BiLaK2O4 (space group P2/m, #10)
functional: r²SCAN
principal EFG component Vzz at the La site: 17.8 ×10²¹ V/m²
asymmetry parameter of the electric field gradient at La: 0.15
La quadrupolar coupling magnitude: 88.6 MHz
highest NQR transition frequency for La: 18.9 MHz
principal EFG component Vzz at the Bi site: 7.41 ×10²¹ V/m²
asymmetry parameter of the electric field gradient at Bi: 0.59

AlV2B6 (space group P6/mmm, #191)
functional: r²SCAN
principal EFG component Vzz at the V site: 0.63 ×10²¹ V/m²
asymmetry parameter of the electric field gradient at V: 0.00
V quadrupolar coupling magnitude: 0.788 MHz
highest NQR transition frequency for V: 0.169 MHz
principal EFG component Vzz at the Al site: 0.39 ×10²¹ V/m²
asymmetry parameter of the electric field gradient at Al: 0.00

Cs2KC2O6 (space group C2/m, #12)
functional: r²SCAN
principal EFG component Vzz at the Cs site: 9.87 ×10²¹ V/m²
asymmetry parameter of the electric field gradient at Cs: 0.01
Cs quadrupolar coupling magnitude: 0.819 MHz
highest NQR transition frequency for Cs: 0.175 MHz
principal EFG component Vzz at the K site: 1.76 ×10²¹ V/m²
asymmetry parameter of the electric field gradient at K: 0.15

C6H6N4O3Pb (space group P-1)
functional: r2SCAN+rVV10
principal EFG component Vzz at the Pb site: 9.88 ×10²¹ V/m²
asymmetry parameter of the electric field gradient at Pb: 0.77

SnNi2Mg (space group P63/mmc, #194)
functional: r²SCAN
principal EFG component Vzz at the Mg site: 2.90 ×10²¹ V/m²
asymmetry parameter of the electric field gradient at Mg: 0.00
Mg quadrupolar coupling magnitude: 14.0 MHz
highest NQR transition frequency for Mg: 4.19 MHz
principal EFG component Vzz at the Ni site: -0.88 ×10²¹ V/m²
asymmetry parameter of the electric field gradient at Ni: 0.00

RuCoMn4 (space group Cmmm, #65)
functional: r²SCAN
principal EFG component Vzz at the Co site: -2.31 ×10²¹ V/m²
asymmetry parameter of the electric field gradient at Co: 0.54
Co quadrupolar coupling magnitude: 23.5 MHz
highest NQR transition frequency for Co: 4.88 MHz
principal EFG component Vzz at the Ru site: 1.67 ×10²¹ V/m²
asymmetry parameter of the electric field gradient at Ru: 0.74

CsLiTlSb (space group R3m)
functional: r2SCAN+rVV10
principal EFG component Vzz at the Cs site: -5.17 ×10²¹ V/m²
asymmetry parameter of the electric field gradient at Cs: 0.00
Cs quadrupolar coupling magnitude: 0.429 MHz
highest NQR transition frequency for Cs: 0.092 MHz
principal EFG component Vzz at the Li site: 0.22 ×10²¹ V/m²
asymmetry parameter of the electric field gradient at Li: 0.00

TaTi2Sb (space group Ama2, #40)
functional: r²SCAN
principal EFG component Vzz at the Ta site: -3.63 ×10²¹ V/m²
asymmetry parameter of the electric field gradient at Ta: 0.45
Ta quadrupolar coupling magnitude: 278 MHz
highest NQR transition frequency for Ta: 58.4 MHz
principal EFG component Vzz at the Sb site: 0.58 ×10²¹ V/m²
asymmetry parameter of the electric field gradient at Sb: 0.01

Al2CdTe2Se2 (space group P1, #1)
functional: r2SCAN+rVV10
principal EFG component Vzz at the Cd site: 2.10 ×10²¹ V/m²
asymmetry parameter of the electric field gradient at Cd: 0.29

AuLaSi2 (space group Cmcm, #63)
functional: r²SCAN
principal EFG component Vzz at the La site: -1.95 ×10²¹ V/m²
asymmetry parameter of the electric field gradient at La: 0.69
La quadrupolar coupling magnitude: 9.72 MHz
highest NQR transition frequency for La: 1.98 MHz

Cs10Po4S (space group I4/m, #87)
functional: r2SCAN+rVV10
principal EFG component Vzz at the Po site: 1.88 ×10²¹ V/m²
asymmetry parameter of the electric field gradient at Po: 0.88
principal EFG component Vzz at the S site: 0.038 ×10²¹ V/m²
asymmetry parameter of the electric field gradient at S: 0.00
S quadrupolar coupling magnitude: 0.063 MHz
highest NQR transition frequency for S: 0.031 MHz

orthorhombic perovskite CaCoO3 (space group Pnma)
functional: r2SCAN+U
principal EFG component Vzz at the Ca site: -2.31 ×10²¹ V/m²
asymmetry parameter of the electric field gradient at Ca: 0.09
Ca quadrupolar coupling magnitude: 2.28 MHz
highest NQR transition frequency for Ca: 0.487 MHz
principal EFG component Vzz at the Co site: 9.48 ×10²¹ V/m²
asymmetry parameter of the electric field gradient at Co: 0.14

Ga6Cu6Sc (space group Immm, #71)
functional: r²SCAN
principal EFG component Vzz at the Sc site: -0.86 ×10²¹ V/m²
asymmetry parameter of the electric field gradient at Sc: 0.07
Sc quadrupolar coupling magnitude: 4.59 MHz
highest NQR transition frequency for Sc: 0.982 MHz

FeCaNaF6 (space group P321, #150)
functional: r2SCAN+U
principal EFG component Vzz at the Na site: -0.44 ×10²¹ V/m²
asymmetry parameter of the electric field gradient at Na: 0.70
Na quadrupolar coupling magnitude: 1.11 MHz
highest NQR transition frequency for Na: 0.601 MHz
principal EFG component Vzz at the Ca site: -0.81 ×10²¹ V/m²
asymmetry parameter of the electric field gradient at Ca: 0.52

C15H13ClN2O3 (space group P-1)
functional: r2SCAN+rVV10
principal EFG component Vzz at the Cl site: 35.4 ×10²¹ V/m²
asymmetry parameter of the electric field gradient at Cl: 0.13
Cl quadrupolar coupling magnitude: 70.0 MHz
highest NQR transition frequency for Cl: 35.1 MHz

KTl2PuBr6 (space group P21/c)
functional: r2SCAN+U
principal EFG component Vzz at the K site: 0.71 ×10²¹ V/m²
asymmetry parameter of the electric field gradient at K: 0.53
K quadrupolar coupling magnitude: 1.04 MHz
highest NQR transition frequency for K: 0.544 MHz
principal EFG component Vzz at the Tl site: 5.42 ×10²¹ V/m²
asymmetry parameter of the electric field gradient at Tl: 0.40

MnF2·2H2O (space group C2/m)
functional: r2SCAN+U+rVV10
principal EFG component Vzz at the F site: -2.52 ×10²¹ V/m²
asymmetry parameter of the electric field gradient at F: 0.88

AgMgDy (space group P-62m, #189)
functional: r²SCAN
principal EFG component Vzz at the Mg site: -0.17 ×10²¹ V/m²
asymmetry parameter of the electric field gradient at Mg: 0.01
Mg quadrupolar coupling magnitude: 0.813 MHz
highest NQR transition frequency for Mg: 0.244 MHz

SrIr2Al5 (space group Immm)
functional: r²SCAN
principal EFG component Vzz at the Sr site: 7.74 ×10²¹ V/m²
asymmetry parameter of the electric field gradient at Sr: 0.21
Sr quadrupolar coupling magnitude: 57.1 MHz
highest NQR transition frequency for Sr: 9.48 MHz

Fe2Ti3SnP6O24 (space group P1, #1)
functional: r2SCAN+U
principal EFG component Vzz at the Sn site: 1.71 ×10²¹ V/m²
asymmetry parameter of the electric field gradient at Sn: 0.54

AlSr2Ge3 (space group Pnma, #62)
functional: r²SCAN
principal EFG component Vzz at the Al site: 1.34 ×10²¹ V/m²
asymmetry parameter of the electric field gradient at Al: 0.06
Al quadrupolar coupling magnitude: 4.74 MHz
highest NQR transition frequency for Al: 1.42 MHz

Ga3Pd12Fe (space group P4/mmm, #123)
functional: r²SCAN
principal EFG component Vzz at the Fe site: -0.13 ×10²¹ V/m²
asymmetry parameter of the electric field gradient at Fe: 0.00

CrAsTe (space group P213, #198)
functional: r²SCAN
principal EFG component Vzz at the Cr site: -0.196 ×10²¹ V/m²
asymmetry parameter of the electric field gradient at Cr: 0.00
Cr quadrupolar coupling magnitude: 0.712 MHz
highest NQR transition frequency for Cr: 0.356 MHz
principal EFG component Vzz at the As site: 29.0 ×10²¹ V/m²
asymmetry parameter of the electric field gradient at As: 0.00

La2Au4Ge3Sb (space group P-4m2)
functional: r²SCAN
principal EFG component Vzz at the La site: 3.35 ×10²¹ V/m²
asymmetry parameter of the electric field gradient at La: 0.24
La quadrupolar coupling magnitude: 16.7 MHz
highest NQR transition frequency for La: 3.56 MHz
principal EFG component Vzz at the Sb site: -15.2 ×10²¹ V/m²
asymmetry parameter of the electric field gradient at Sb: 0.00